cubic Cs2NaLuI6 in Fm-3m, no. 225 by PBEsol → mean atomic volume 43.3 A^3/atom
triclinic Na2La4Ta2S11O in P1, no. 1 by r²SCAN (remark: without LO-TO splitting) → highest-frequency Γ mode without LO–TO splitting 663 1/cm
rhombohedral WSTe in R3m, no. 160 by GW (G0W0 from PBE) → calculated minimum vertical band gap 1.853 eV
tetragonal CrAg8 in I4/mmm, no. 139 by PBEsol+DMFT → maximum dynamically screened moment of a d shell in the paramagnetic state 4.605 μ_B, largest instantaneous d-shell magnetic moment 4.650 μ_B